r²SCAN predicts that a (112)-oriented Ni$_{4}$H$_{3}$ surface (space group I4/mmm, tetragonal) has a surface formation energy of 1.5 J/m2.